{"formula": "scandium indium gallium nitride (ScInGaN3)", "sg": "P3m1", "case": "neutral Ga monovacancy (site 2 of 2), 36-atom cell", "xc": "r2SCAN+D3(BJ)", "total spin magnetic moment of the cell [μB]": 3, "highest spin moment of any atom [μB]": 0.720}
{"formula": "Ruddlesden-Popper Ba2ZrO4", "sg": "I4/mmm", "case": "Ca substituting for Zr, 1 in 5", "xc": "r²SCAN", "total spin magnetic moment of the cell [μB]": 2, "highest spin moment of any atom [μB]": 0.386}
{"formula": "Co-Ni-Al compound Co3NiAl3", "sg": "R3m", "case": "Ru-for-Co substitution (site 1 of 3), 16.7% Ru", "xc": "r²SCAN", "remark": "doubtful", "total spin magnetic moment of the cell [μB]": 8.537}
{"formula": "ordered Mg0.5Cd0.5Se", "sg": "P-4m2", "case": "Sb-for-Se substitution, 1 in 16", "xc": "r²SCAN", "total spin magnetic moment of the cell [μB]": 1, "highest spin moment of any atom [μB]": 0.342}
{"formula": "HMnNiO3", "sg": "Cmc21", "case": "Au substituting for Mn, 1 in 4", "xc": "GGA-PBEsol", "total spin magnetic moment of the cell [μB]": 4, "highest spin moment of any atom [μB]": 3.190}
{"formula": "magnesium aluminate spinel", "case": "Lu-for-Mg substitution, 1 in 8", "xc": "r2SCAN+rVV10", "remark": "doubtful", "total spin magnetic moment of the cell [μB]": 0.179, "highest spin moment of any atom [μB]": 0.002}
{"formula": "zinc-blende InAs", "sg": "F-43m", "case": "Si substituting for As, 1 in 16", "xc": "AM05", "remark": "doubtful", "total spin magnetic moment of the cell [μB]": 0.381, "highest spin moment of any atom [μB]": 0.059}
{"formula": "Li8IrO6", "sg": "R-3", "case": "Pb substituting for Li (4-fold site), 12.5% Pb", "xc": "BLYP", "total spin magnetic moment of the cell [μB]": 0.000, "highest spin moment of any atom [μB]": 0.000}
{"formula": "La2Cu9Mn3P7", "sg": "P-6", "case": "Sb substituting for P (next to 3 Cu and 6 Mn), 1 in 14", "xc": "HISS", "remark": "not the ground state", "total spin magnetic moment of the cell [μB]": 29.75, "highest spin moment of any atom [μB]": 4.437}
{"formula": "barium strontium gallium oxide (BaSrGa4O8)", "sg": "Imm2", "case": "neutral Ga monovacancy, 28-atom cell", "xc": "GGA-PBEsol", "total spin magnetic moment of the cell [μB]": 3, "highest spin moment of any atom [μB]": 0.603}
{"formula": "Cr2Ag2SiS6", "sg": "C2/m", "case": "I-for-S substitution (3-fold site), 1 in 18", "xc": "SCAN+rVV10", "remark": "not the ground state", "total spin magnetic moment of the cell [μB]": 17, "highest spin moment of any atom [μB]": 2.849}
{"formula": "chromium titanium zirconium nitride (CrTi2ZrN4)", "sg": "P4/mmm", "case": "Hf-for-Zr substitution, 1 in 4", "xc": "HISS", "total spin magnetic moment of the cell [μB]": 7.511, "highest spin moment of any atom [μB]": 2.657}
{"formula": "VS2N3Br2", "sg": "P-1", "case": "neutral Br monovacancy (1-fold site), 32-atom cell", "xc": "r2SCAN+D3(BJ)", "total spin magnetic moment of the cell [μB]": 1}
{"formula": "CsCl-type rhodium aluminide", "case": "Mo-for-Al substitution, 1 in 16", "xc": "WC", "remark": "doubtful", "total spin magnetic moment of the cell [μB]": 2.004}
{"formula": "H6AsNO4", "sg": "I-42d", "case": "S substituting for N, 1 in 4", "xc": "r²SCAN", "total spin magnetic moment of the cell [μB]": 1}
{"formula": "stannite copper zinc germanium selenide", "case": "Fe-for-Cu substitution, 1 in 8", "xc": "GGA-PBEsol", "remark": "doubtful: the moment doesn't fit the electron count, so bands are partly filled on this k-mesh", "total spin magnetic moment of the cell [μB]": 3.37, "highest spin moment of any atom [μB]": 2.832}